{"formula": "MnPd2Sb", "sg": "Fm-3m", "case": "on the lattice of MnNi2Sb", "xc": "PBEsol", "lowest Γ-point phonon frequency excluding acoustic modes (imaginary reported as negative) [cm⁻¹]": 174.4}
{"formula": "tetragonal MgRuCo2C", "sg": "P4/mmm", "case": "-3% biaxial strain in the (001) plane", "xc": "PBEsol", "εzz (z normal to the (001) plane) [%]": 1.244}
{"formula": "orthorhombic C2N2Te", "sg": "Cmce", "xc": "HSE06+BSE", "median energy of optical excitations [eV]": 6.029}
{"formula": "orthorhombic Mg4Mo3WN8", "sg": "Imm2", "case": "-2% biaxial strain in the (001) plane", "xc": "r2SCAN", "me* [m0]": 0.58}
{"formula": "ScMn2B6", "sg": "Immm", "case": "no spin", "xc": "LAK", "mean density of states in a window of roughly ±0.4 eV centred on EF [states/eV per atom]": 0.450}
{"formula": "trigonal Li3ScBi2", "sg": "P-3m1", "case": "on the lattice of Li3YBi2", "xc": "PBEsol", "mean nearest-neighbor separation [angstrom]": 2.851, "Sc-site bond length averaged over the 14 nearest neighbours [angstrom]": 3.404}
{"formula": "K2ZnCdAs2", "sg": "P-4m2", "xc": "r2SCAN", "remark": "doubtful", "directionally averaged hole effective mass (harmonic mean) [m0]": 0.473}
{"formula": "orthorhombic Zr2TiCrN4", "sg": "Imma", "xc": "r2SCAN", "magnetic moment per atom [Bohr magnetons per atom]": 0.3}